Calculated properties

When SnCd2SiAs4 in #82 is calculated with strained cells' levels (r²SCAN, without spin-orbit coupling), the holes' deformation potential is 1.1 eV.

We ran HSE06, on the structure from r²SCAN+U on V2Al4O9 in #165 and found that its electronic permittivity is 3.73.

We ran r²SCAN+D4 on TiS3 in P21/m and found that its energy of formation is -1.2 eV per atom.

We ran time-dependent r²SCAN on Sc4MnSe7 in #8 and found that its main peak of electron energy loss by TDDFT is 18.9 eV.

When CuY2KS4 in #63 is calculated with hybrid DFT (HSE06), the calculated least direct gap is 2.08 eV.

When scandium(III) sulfide in #70 is calculated with r²SCAN+rVV10, the net moment is 0.0 μB per atom.

When In2GeS in #115 is calculated with r²SCAN+rVV10, the calculated band gap is 0.1 eV.

When MgZn7Te8 in F-43m is calculated with r²SCAN+rVV10, the volume is 29 Å³ per atom.